Within HSE06, polar orthorhombic (Pca21) ZrO2 with Ho on 18.8% of the cation sites and compensating vacancies on 4.69% of the O sites (stress-free, one quasi-random Zr26Ho6O61 cell) (remark: not checked against measurements; the polar phase is strongly distorted; a more distorted form of the stress-free polar phase is lower) is found to have a BH of 189 GPa and a shear modulus (Voigt–Reuss–Hill average) of 81 GPa.

monoclinic (P21/c) Hf0.5Zr0.5O2 with Ta on 12.5% of the cation sites and N on 6.25% of the anion sites (stress-free, one quasi-random Hf14Zr14Ta4O60N4 cell) was studied in r²SCAN+rVV10 (remark: not checked against measurements), where its BH equals 207 GPa and its shear modulus (Voigt–Reuss–Hill average) equals 102 GPa.

Within r²SCAN+rVV10, Na-substituted m-phase HfO2 (P21/c) with a Na cation fraction of 6.25% and a compensating O-vacancy fraction of 4.69% (relaxed lattice parameters and positions (zero stress), one Hf30Na2O61 SQS, no configurational averaging) (remark: not checked against measurements) is found to have a BH of 197 GPa and a shear modulus (Voigt–Reuss–Hill average) of 92 GPa.

polar orthorhombic (Pca2_1) Hf0.5Zr0.5O2, Gd on 6.25% of cation sites, Ge on 3.12% of cation sites, compensating O vacancies on 1.56% of O sites (relaxed lattice parameters and positions (zero stress), one Zr15Hf14Gd2GeO63 SQS, no configurational averaging) was studied in LDA (remark: not checked against measurements), where its BH equals 217 GPa and its shear modulus (Voigt–Reuss–Hill average) equals 95 GPa.

Tm-substituted m-phase Hf0.5Zr0.5O2 (P21/c) with a Tm cation fraction of 6.25% and a compensating O-vacancy fraction of 1.56% (relaxed lattice parameters and positions (zero stress), one Hf15Zr15Tm2O63 SQS, no configurational averaging) was studied in r²SCAN+rVV10 (remark: not checked against measurements), where its BH equals 191 GPa and its shear modulus (Voigt–Reuss–Hill average) equals 93 GPa.

Within r2SCAN, polar orthorhombic (Pca21) ZrO2 with La on 3.12% of the cation sites and V on 3.12% of the cation sites (stress-free, one quasi-random Zr30LaVO64 cell) (remark: not checked against measurements) is found to have a BH of 181 GPa and a shear modulus (Voigt–Reuss–Hill average) of 90 GPa.

polar orthorhombic (Pca21) HfO2 with Sr on 3.12% of the cation sites, compensating vacancies on 1.56% of the O sites and uncompensated vacancies on 3.12% of the O sites (stress-free, one quasi-random Hf31SrO61 cell) was studied in r2SCAN (remark: not checked against measurements), where its BH equals 204 GPa and its shear modulus (Voigt–Reuss–Hill average) equals 105 GPa.

polar orthorhombic (Pca2_1) Hf0.5Zr0.5O2, Gd on 6.25% of cation sites, Ti on 3.12% of cation sites, compensating O vacancies on 1.56% of O sites (relaxed lattice parameters and positions (zero stress), one Zr15Hf14Gd2TiO63 SQS, no configurational averaging) was studied in PBEsol (remark: not checked against measurements; uncertain, as one strain is very soft), where its BH equals 207 GPa and its shear modulus (Voigt–Reuss–Hill average) equals 96 GPa.